DFT results

ordered Mo2Si0.5Ge0.5 in Pmc2_1
functional: hybrid DFT (HSE06)
density of states within about 0.4 eV of the Fermi level: 0.583 states/eV per atom